DFT results

## Sn₄PbS₅ (I4/mmm)
PET-MAD-S 1.6 (machine-learned potential) results
mean atomic volume: 25.2 Å3/atom

## Cd₅PbSe₆ (P3m1), ε_biax = +1.2% in the (0001) plane
PET-OMAD-S (machine-learned potential) results
elastic strain energy: 1.821 meV/atom
mean in-plane normal stress in the tension-positive convention: 0.819 GPa

## ordered Y₃Sc₀.₅In₀.₅N₄ (C2/m), +4.5% [100] uniaxial strain
r2SCAN results
mean atomic volume: 14.4 Å3/atom

## SnInAg₉Au (P4mm), -1% [001] uniaxial strain
PET-OMAD-S (machine-learned potential) results
mean atomic volume: 17.5 Å3/atom